formula & system & theory & remark & ⁷¹Ga C_Q [MHz] & quadrupole asymmetry parameter η \\
\hline
amorphous Ga2O3 & Ga atom (bonded to 5 O; 2.77 Å from the defect) at interstitial H (charge -1; as a hydroxyl; nearest metals Ga at 2.4 Å, Ga at 2.6 Å, Ga at 2.7 Å, Ga at 2.8 Å and Ga at 2.9 Å) & r2SCAN & such values missed their lab check; a learned potential made the glass; metals trap two of the electrons, and in HSE06 such forms are almost never as stable as charge +1; includes a lasting rearrangement of the glass & 13.0 & 0.52 \\
amorphous Ga-Zn-O with Ga:Zn = 5:1 & Ga atom (bonded to 4 O; 3.52 Å from the defect) at an O vacancy holding one H (charge -1; as H on metal; the missing O was bonded to 3 Ga; nearest metals Ga at 1.3 Å, Ga at 2.0 Å, Ga at 2.4 Å, Ga at 3.0 Å and Ga at 3.5 Å) & r2SCAN & such values missed their lab check; a learned potential made the glass; metals trap two of the electrons, and in HSE06 such forms are almost never as stable as charge +1 & -15.7 & 0.20 \\